Simulation summary

crystal  theory  remark  net magnetization [μB per atom]
α-GeTe  r²SCAN+rVV10  -  0.0
rock-salt CeN  r²SCAN  the magnetic order is undecided  0.3